First-principles data

We ran r²SCAN+rVV10 on a wurtzite Al0.67Sc0.33N(0001) capacitor with short-circuited W(110) electrodes (8 cation planes thick, ordered alloy with zigzag chains of the rarer cation, bcc W strained to fit the film, abrupt single-domain model, with 1/3 N added for each outermost cation at its top interface, polarized away from the top interface, at the interface that the polarization points away from) (remark: not checked against measurements) and found that its areal density of contacts from the film's Sc to the electrode's W is 14.5 per nm², its shortest length of contacts from the film's Sc to the electrode's W is 2.80 Å and its mean length of contacts from the film's Sc to the electrode's W is 3.33 Å.